Simulation summary

formula & space group & case & functional & remark & result \\
\hline
self-trapped-hole peroxide state (q = +2) in a-In-Ga-Zn-O with In:Ga:Zn = 10:1:1 & - & within a few Å of an O site at E$_{V}$, initially d(O–Zn) = 1.99 Å and d(O–In) = 2.00, 2.05 Å & HSE & a learned potential made the glass; not checked against measurements, and a related check on crystals missed; a single hole may be bound too weakly; one site in one model; includes a lasting rearrangement of the glass; a lower form of another sort isn't counted & effective correlation energy U_eff -0.74 eV \\
reaction SiN(CH3)2* → N(CH3)2* + Si* on Si-terminated IrSi(011) (axes b < a < c) & - & - & harmonic transition-state theory on RPBE//rev-vdW-DF2 & - & log10 of the forward rate constant in s⁻¹ at 200 °C 12.1; log10 of the forward rate constant in s⁻¹ at 300 °C 12.3; log10 of the forward rate constant in s⁻¹ at 400 °C 12.5; 300 °C reverse rate constant per site at unit coverages, log10(k/s⁻¹) 9.2 \\
low-density a-InGaZnO$_{4}$ model with ρ = 4.75 g·cm⁻³ & - & Zn atom (bonded to 3 O at 1.83 to 2.06 Å), defect-free quenched configuration #6 & HSE06 on r²SCAN geometries & such values missed their lab check; a learned potential made the glass; the sign means little, as η is near 1 & ⁶⁷Zn quadrupolar coupling constant C_Q -45.7 MHz \\
amorphous SiO$_{2}$ with 4.1 OH/nm² & - & band of the C-H stretch of CH bonded to two C and Hf (5 modes per cell) at the reacting site before the step O-H* + O-Hf(C5H5)(NMe2)2* → (O)2Hf(C5H5)(NMe2)* + HNMe2 (earlier: HfCp(NMe2)3 binds at O-H and loses NMe2 as HNMe2), slab model with a cell area of 1.5 nm² & rev-vdW-DF2 & such values missed their lab check in r2SCAN+rVV10; one small patch, and a learned potential made the glass & harmonic vibrational frequency (intensity-weighted average) 3144 cm^-1 \\
clean W(110) & - & MoCl5 adsorbed on a full inhibitor layer of hexanethiol (bound by HexSH → C6H13S* + ½ H2; 6.1 per nm²), 1.48 nm² periodic slab model & r²SCAN+rVV10 & the adsorbed precursor is ionized, so this holds only at about one per cell & d(Cl_mol···H_inh), shortest 2.78 Å; z(Mo, precursor) − z(top heavy atom, undisturbed layer) 3.5 Å; net QTAIM (Bader) charge of the adsorbed species -0.56 e \\
amorphous multicomponent oxide with In, Ga and Zn cations in a mole ratio of 5:1:3 & - & Zn atom (neighbours O at 1.93, 2.01, 2.09 and 2.17 Å; nearest metal Zn at 2.92 Å; 2.03 Å from the defect) at an O vacancy (charge +2; the missing O was bonded to 1 In, 1 Ga and 2 Zn; nearest metals Zn at 2.0 Å, Zn at 2.3 Å, In at 2.6 Å, Ga at 2.9 Å and Ga at 3.2 Å) & r²SCAN & such values missed their lab check; a learned potential made the glass; includes a lasting rearrangement of the glass & ⁶⁷Zn quadrupolar coupling constant C_Q 48.3 MHz; η$_{Q}$ 0.44 \\
NaCl-type tin arsenide & - & monocrystalline, zero surface specularity, mean over crystallographic orientations & PBEsol + a Boltzmann size-effect model & not checked against measurements; its bulk resistivity comes from a calculation that missed its lab check; the phonons aren't converged & resistivity of a 5 nm wide square wire at 295 K 27.4 μΩ-cm; resistivity of a 10 nm wide square wire at 295 K 17.1 μΩ-cm; resistivity of a 20 nm wide square wire at 295 K 12.0 μΩ-cm; resistivity of a 50 nm wide square wire at 295 K 9.10 μΩ-cm \\
ZrO$_{2}$ (polar orthorhombic, Pca2_1) with Al on 6.25% of cation sites and O-site vacancies of which 1.56% of O sites are compensating and 1.56% uncompensated & - & zero external stress, one special quasi-random Zr$_{30}$Al$_{2}$O$_{62}$ cell, domain-wall-free switching with interchange of the spacer and polar layers & HSE06 on r²SCAN+rVV10 geometries & - & computed E$_{g}$ (at the transition state) 1.8 eV \\
wurtzite gallium nitride & P6$_{3}$mc, No. 186 & $\mathrm{F_{i}}$-$\mathrm{V_{Ga}}$ associate, charge +1, spin 3/2, about C3v symmetry, nucleus: N with 3 Ga at 1.92 to 1.93 Å, with the most spin, mean of 3 alike & DD-PBE0 on HSE06 geometries & a state with opposed spins is lower; the ground state is unsure & a$_{iso}$(¹⁴N) 10.9 MHz; ¹⁴N anisotropic hyperfine constant b (A∥ = a + 2b) 13.2 MHz; ¹⁴N nuclear quadrupole coupling constant 4.27 MHz; Voronoi atomic spin population ρ 0.856 electrons \\
aqueous reaction with reactants H$_{2}$O and SiCl(OSiH$_{3}$)$_{3}$ and products SiH$_{3}$(OH) and SiCl(OH)(OSiH$_{3}$)$_{2}$ & - & pure water as a continuum only, non-dissociated solutes at 1 mol/L & DLPNO-CCSD(T)/CBS//B3LYP-D4 plus ωB97M-V/SMD solvation & checked against only a few measurements & Gibbs free energy of reaction at 25 °C 10.2 kJ/mol \\
H interstitial in an amorphous In-Zn mixed oxide (In:Zn = 1:3 by moles of metal) & - & net charge -1, hydroxide with Zn–O = 1.99 and 2.42 Å, In–O = 2.35 Å, shortest noncovalent H···O distance 2.61 Å & r²SCAN & a learned potential made the glass; this method's wavenumbers just missed their lab check & O-H stretching vibration wavenumber without anharmonic correction 3711 cm^-1; O-H bond length 0.968 Å; Bader charge of H 0.55 e \\
gas-phase ion-pair formation e⁻ + CoCp(CO)2 → CoCp(CO)⁻ + CO⁺ + e⁻ & - & - & r²SCAN-D4//ωB97X-D3(BJ) & not checked against measurements; the double hybrid and the other functionals disagree & 0 K thermochemical threshold energy 14.73 eV \\
the reaction SiH2N(C(CH3)(NCH(CH3)2))(CH(CH3)2)* → SiHN(C(CH3)(NCH(CH3)2))(CH(CH3)2)* + H* on Si-terminated CoSi2(111) & - & - & rev-vdW-DF2 & - & length of the breaking Si-H bond in the transition state 1.94 Å; ν$_{imag}$ of the transition state (magnitude, slab frozen) 258 cm^-1; net atomic Bader charges summed over the adsorbate in the transition state -0.41 e; zero-point energy correction to the forward activation energy -0.06 eV \\
the reaction Ti(HN(CH3)2)(N(CH3)2)N* → Ti(N(CH3)2)N* + HN(CH3)2* on N/Ti-terminated TiN(100) & - & - & rev-vdW-DF2 & this method missed its lab check & activation energy from the adsorbed reactant 1.06 eV \\
Mn substituting for Ni at the Σ3 (112)[1-10] symmetric tilt grain boundary in CsCl-type NiAl & - & 4.98 solute atoms per nm² & DFT-LDA & - & manganese solute magnetic moment 1.89 Bohr magnetons \\
splitting of Si(OH)$_{2}$F-OH at its Si-O bond by HF$_{2}$⁻ dissolved in water & - & associative pathway, 3 additional explicit waters, etchant concentration 1 mol/L & ωB97M-V/SMD//B3LYP-D4 & this method missed its lab check; the change with temperature is unreliable & activation free energy at 80 °C (largest rise from the reactants or any earlier minimum) 40.2 kJ/mol; decadic logarithm of the Eyring–Polanyi rate per bond in s⁻¹ at 80 °C with etchant at 1 mol dm⁻³ 6.9 \\